Computed values

Formula; System; Theory; Remark; Distance from the attacked Ge to the leaving S [Å]; Distance from the attacked Ge to the molecule's O [Å]; Distance from the molecule's O to the transferred H [Å]; Distance from the leaving S to the transferred H [Å]
a-GeS2; reaction Ge-S + H2O → Ge-OH + H-S of one molecule with one Ge-S bond, reactant geometry with the molecule by one typical bond, r(Ge–S) = 2.26 Å, θ(Ge–S–Ge) = 82°, CN(attacked Ge) = 4 S, CN(leaving S) = 2 Ge; r²SCAN+rVV10; a learned potential made the glass; 2.26; 3.06; 0.97; 4.07